* reaction Ni(acac)* + O* → Ni* + CH3C(O)2CHC(CH3)O* on Ni(111), acac: acetylacetonate: r²SCAN+rVV10//rev-vdW-DF2 (remark: the same calculation in rev-vdW-DF2 missed its lab check; only an estimate, as no saddle converged) activation barrier from the separately adsorbed reactants 1.74 eV
* the reaction IrCl(CO)3* + Si* → Ir(CO)3* + SiCl* on Ir(111): RPBE//rev-vdW-DF2 activation barrier from the separately adsorbed reactants 0.34 eV
* cyclo[C(C(CH<sub>2</sub>)(CH<sub>3</sub>))CHCHC(CH<sub>2</sub>)CHCH](ads) + O(ads) → cyclo[C(C(CH)(CH<sub>3</sub>))CHCHC(CH<sub>2</sub>)CHCH](ads) + OH(ads) on Ru(0001): r²SCAN+rVV10//rev-vdW-DF2 (remark: the same calculation in rev-vdW-DF2 missed its lab check) activation barrier from the separately adsorbed reactants 1.71 eV
* the reaction CH3CCHC(CH2)O* + O* → CH3CCHC(CH)O* + OH* on Mo(321): RPBE//rev-vdW-DF2 activation barrier from the separately adsorbed reactants 1.70 eV
* the reaction Rh(MeCp)(chd)* + O* → Rh(cyclo[CH2CHCHCHCHCH])(MeCp)* + OH* on Rh(211), chd: 1,3-cyclohexadiene: r²SCAN+rVV10//rev-vdW-DF2 (remark: the same calculation in rev-vdW-DF2 missed its lab check; the slab's lower magnetic state isn't used) activation barrier from the separately adsorbed reactants 1.30 eV